oxygen on an interstitial interface site of a NiSi(212) film on Si(001), 1.69×10¹⁴/cm² by HSE06 (remark: another sort of site lies lower; the contact is strongly strained; an idealized interface; the same calculation in r2SCAN failed its lab check) → segregation energy relative to bulk silicon -0.74 eV, interfacial segregation energy relative to bulk NiSi -3.21 eV, energy to move the dopant from the silicon interior to the NiSi interior 2.47 eV
Si in place of Ga or In at the interface of In0.25Ga0.75As on GaAs(001), 1.56×10¹⁴ per cm² by r2SCAN → interfacial segregation energy relative to bulk GaAs -0.06 eV, interfacial segregation energy relative to bulk In0.25Ga0.75As 0.03 eV, impurity transfer energy from bulk GaAs to bulk In0.25Ga0.75As -0.09 eV
Sn in place of Ge or Si at the interface of CoSi2(001) on Si0.5Ge0.5(001), 0.81×10¹⁴ per cm² by r2SCAN (remark: the contact is strongly strained; an idealized interface; this method failed its lab check) → interfacial segregation energy relative to bulk Si0.5Ge0.5 -0.03 eV, interfacial segregation energy relative to bulk CoSi2 -0.94 eV
Mg in place of Ga or In at the interface of TiN(001) on In0.5Ga0.5As(001), 0.72×10¹⁴ per cm² by r2SCAN (remark: an idealized interface; this method failed its lab check on Si and Ge) → interfacial segregation energy relative to bulk In0.5Ga0.5As -0.49 eV
H as an interstitial at the interface of NiSi2(111) on Si(111), type A, 1.95×10¹⁴ per cm² by r2SCAN (remark: another sort of site lies lower; an idealized interface; this method failed its lab check) → segregation energy relative to bulk silicon -1.35 eV, interfacial segregation energy relative to bulk NiSi2 -1.45 eV, energy to move the dopant from the silicon interior to the NiSi2 interior 0.11 eV, Schottky barrier height change for electrons relative to the clean interface -0.09 eV
H as an interstitial at the interface of CoSi2(111) on Si(111), type B, 1.95×10¹⁴ per cm² by HSE06 (remark: the contact is strongly strained; a lone dopant may differ; an idealized interface; the same calculation in r2SCAN failed its lab check) → segregation energy relative to bulk silicon -1.44 eV, interfacial segregation energy relative to bulk CoSi2 -0.44 eV, energy to move the dopant from the silicon interior to the CoSi2 interior -1.00 eV
Pt(001)/GaN(0001) interface with Si on the Ga site, 1.42×10¹⁴/cm² by r2SCAN (remark: a nearly equal site gives another shift; the reference site may not be converged; a lone dopant may differ; an idealized interface; this method failed its lab check on Si and Ge) → interfacial segregation energy relative to bulk GaN -1.31 eV
Zn in place of Ge or Si at the interface of Si0.75Ge0.25 on Si(110), 0.6×10¹⁴ per cm² by r2SCAN (remark: the alloy is an ordered stand-in) → segregation energy relative to bulk silicon -0.22 eV, interfacial segregation energy relative to bulk Si0.75Ge0.25 0.04 eV
substitutional Al on the Si site at the NiSi(101)/Si(111) interface, 0.97×10¹⁴/cm² by r2SCAN (remark: an idealized interface; this method failed its lab check) → segregation energy relative to bulk silicon -1.48 eV, interfacial segregation energy relative to bulk NiSi -0.30 eV, Schottky barrier height change for electrons relative to the clean interface 0.02 eV
O as an interstitial at the interface of NiSi2(111) on Si(111), type A, 1.95×10¹⁴ per cm² by r2SCAN (remark: an idealized interface; this method failed its lab check) → segregation energy relative to bulk silicon 0.07 eV, interfacial segregation energy relative to bulk NiSi2 -1.45 eV, energy to move the dopant from the silicon interior to the NiSi2 interior 1.53 eV, Schottky barrier height change for electrons relative to the clean interface 0.07 eV
Be in place of Ga or In at the interface of In0.5Ga0.5P on GaAs(001), 1.56×10¹⁴ per cm² by r2SCAN → interfacial segregation energy relative to bulk GaAs -0.02 eV, interfacial segregation energy relative to bulk In0.5Ga0.5P -0.21 eV, impurity transfer energy from bulk GaAs to bulk In0.5Ga0.5P 0.20 eV
H as an interstitial at the interface of Si0.75Ge0.25 on Si(110), 1.19×10¹⁴ per cm² by r2SCAN (remark: the alloy is an ordered stand-in) → segregation energy relative to bulk silicon 0.00 eV, interfacial segregation energy relative to bulk Si0.75Ge0.25 -0.02 eV, energy to move the dopant from the silicon interior to the Si0.75Ge0.25 interior 0.01 eV
substitutional Se on the Si site at the WSi2(110)/Si(001) interface, 0.56×10¹⁴/cm² by r2SCAN (remark: the reference site may not be converged; an idealized interface; this method failed its lab check) → segregation energy relative to bulk silicon -2.05 eV, interfacial segregation energy relative to bulk WSi2 -2.84 eV
Pt(311)/GaN(10-10) interface with O on the N site, 0.67×10¹⁴/cm² by r2SCAN (remark: the reference site may not be converged; an idealized interface; this method failed its lab check on Si and Ge) → interfacial segregation energy relative to bulk GaN -0.99 eV
substitutional Ge on the Si site at the TiSi(101)/Si(001) interface, 1.69×10¹⁴/cm² by r2SCAN (remark: an idealized interface; this method failed its lab check) → segregation energy relative to bulk silicon -0.05 eV, interfacial segregation energy relative to bulk TiSi -0.38 eV, energy to move the dopant from the silicon interior to the TiSi interior 0.34 eV, Schottky barrier height change for electrons relative to the clean interface -0.01 eV
F as an interstitial at the interface of PtSi(110) on Si(111), 1.3×10¹⁴ per cm² by HSE06 (remark: another sort of site lies lower; a nearly equal site gives another shift; an idealized interface; the same calculation in r2SCAN failed its lab check) → segregation energy relative to bulk silicon -1.68 eV, interfacial segregation energy relative to bulk PtSi -2.97 eV, energy to move the dopant from the silicon interior to the PtSi interior 1.29 eV, Schottky barrier height change for electrons relative to the clean interface 0.03 eV